r2SCAN meta-GGA run on O vacancy in amorphous In–Ga–Zn–O with a cation ratio In:Ga:Zn of 3:2:1, mean for oxygen sites bound to 3 In (remark: a learned potential made the glass; not checked against measurements) finished: energy relative to the average O site (charge +2) = -0.03 eV
r2SCAN meta-GGA run on low-density a-InGaZnO4 containing one V_O, ρ = 5.24 g cm⁻³, mean over O[1Ga+3Zn] environments (remark: a learned potential made the glass; not checked against measurements) finished: energy relative to the average O site (charge +2) = 0.08 eV
r2SCAN meta-GGA run on O vacancy in amorphous In–Ga–Zn–O with a cation ratio In:Ga:Zn of 10:1:1, site-averaged, O coordination: 2 In + 1 Ga + 1 Zn (remark: a learned potential made the glass; not checked against measurements) finished: energy relative to the average O site (charge +2) = 0.30 eV
r2SCAN meta-GGA run on O-site vacancy in 1:2 Ga:Zn amorphous oxide (cation atomic ratio), mean over O[2Ga+1Zn] environments (remark: a learned potential made the glass; not checked against measurements) finished: energy relative to the average O site (charge +2) = 0.42 eV
r2SCAN meta-GGA run on O vacancy in amorphous In–Ga–Zn–O with a cation ratio In:Ga:Zn of 1:3:2, site-averaged, O coordination: 1 In + 2 Ga + 1 Zn (remark: a learned potential made the glass; not checked against measurements) finished: energy relative to the average O site (charge +2) = -0.19 eV
r2SCAN meta-GGA run on hydrogen interstitial defect in a-In-Zn-O, In/Zn = 1/3, mean over O[3In+1Zn] environments (remark: a learned potential made the glass; not checked against measurements) finished: energy relative to the average O site (charge +1) = 0.03 eV
r2SCAN meta-GGA run on O vacancy in amorphous In–Ga–Zn–O with a cation ratio In:Ga:Zn of 3:1:2, mean over O[3In+1Zn] environments (remark: a learned potential made the glass; not checked against measurements) finished: energy relative to the average O site (charge +2) = -0.06 eV
r2SCAN meta-GGA run on interstitial H in amorphous In-Ga-Zn oxide (In:Ga:Zn = 1:4:1), mean over O sites bonded to 2 Ga + 1 Zn (remark: a learned potential made the glass; not checked against measurements) finished: energy relative to the average O site (charge +1) = -0.02 eV
r2SCAN meta-GGA run on O vacancy in amorphous In–Ga–Zn–O with a cation ratio In:Ga:Zn of 4:1:1, site-averaged, O coordination: 1 In + 2 Ga + 1 Zn (remark: a learned potential made the glass; not checked against measurements) finished: energy relative to the average O site (charge +2) = -0.04 eV
r2SCAN meta-GGA run on hydrogen interstitial (H_i) in a-In-Ga-Zn-O with In:Ga:Zn = 3:1:1, mean over O[2In+2Ga] environments (remark: a learned potential made the glass; not checked against measurements) finished: energy relative to the average O site (charge +1) = 0.32 eV
r2SCAN meta-GGA run on O vacancy in amorphous In–Ga–Zn–O with a cation ratio In:Ga:Zn of 2:1:3, mean over O[1Ga+2Zn] environments (remark: a learned potential made the glass; not checked against measurements) finished: energy relative to the average O site (charge +2) = 0.32 eV
r2SCAN meta-GGA run on hydrogen interstitial (H_i) in a-In-Ga-Zn-O with In:Ga:Zn = 2:1:2, site-averaged, O coordination: 2 In + 1 Ga + 1 Zn (remark: a learned potential made the glass; not checked against measurements) finished: energy relative to the average O site (charge +1) = 0.15 eV